DFT results

We ran r2SCAN+rVV10 on the reaction Si-H* + TaCl5 → Si-TaCl4* + HCl (ligand exchange on a hydrogen-ended surface) on H-terminated Si(100)-(2×1) with one H per dimer atom (simulation cell of area 1.18 nm²) (remark: its k-points omit Γ, so the gap may be too wide) and found that its E_HOMO − E_vac of the slab before the reaction step is -5.25 eV, its slab LUMO energy relative to vacuum before the reaction step is -3.56 eV and its energy of the slab's highest occupied state with respect to vacuum after reaction and desorption of any gaseous byproduct is -5.29 eV.

We ran r2SCAN+rVV10 on the etch step (*O)3Si(CH3) + H2O(g) → (*O)3Si(OH) + CH4(g) (H2O replacing CH3) on a-SiO2 with Si-CH3 species at an areal density of 4.1 nm⁻² (at the Si atom initially coordinated to three O at 1.62, 1.64 and 1.67 Å and one C at 1.85 Å, breaking the 1.85 Å bond, 1.45 nm² supercell) (remark: one patch of a glass that a learned potential made; one site of one small amorphous model) and found that its E_HOMO − E_vac of the slab before reaction is -7.25 eV, its lowest unoccupied level of the slab relative to the vacuum level before reaction is -1.11 eV and its change Δp in the outward component of the cell's electric dipole moment from the starting surface to the activated complex is 0.20 e Å.